Task: estimate the r2SCAN+rVV10 result for the band of the antisymmetric C-H stretch of CH3 bonded to Si (11 modes per cell) on amorphous SiO2 with 4.1 Si-CH3 per nm² (1.5 nm² cell) (remark: such values missed their lab check in r2SCAN+rVV10; one small patch, and a learned potential made the glass).
Answer: lowest harmonic frequency in the band 3103 cm^-1, harmonic wavenumber of the highest mode in the band 3180 cm^-1, harmonic infrared absorption frequency for surface-normal polarisation 3124 cm^-1 and IR frequency in the harmonic approximation, with the E-field along the surface 3136 cm^-1

Q: What does r2SCAN+rVV10 give for the band of the scissor of NH2 bonded to Si (4 modes per cell) at the reacting site after the step Mo(CO)6 → Mo(CO)5* + CO on β-Si$_{3}$N$_{4}$(0001) with NH$_{2}$ and NH coverages of 6.0 and 6.0 nm⁻² (cell covering 1.5 square nanometres) (remark: such values missed their lab check in r2SCAN+rVV10; the product may have lower forms)?
A: The lowest harmonic frequency in the band is 1524 cm^-1 and the harmonic wavenumber of the highest mode in the band is 1569 cm^-1.

Task: estimate the r2SCAN+rVV10 result for the band of the antisymmetric Si-Cl stretch of Cl bonded to Si (2 modes per cell) at the reacting site after the step SiCl2(g) + Cl* → SiCl3* (at a surface Ge atom next to Ge) on Si(001)-(2×1):Cl surface (cell covering 2.4 square nanometres) (remark: the product may have lower forms).
Answer: lowest harmonic frequency in the band 583 cm^-1, harmonic wavenumber of the highest mode in the band 597 cm^-1, harmonic infrared absorption frequency for surface-normal polarisation 583 cm^-1 and IR frequency in the harmonic approximation, with the E-field along the surface 592 cm^-1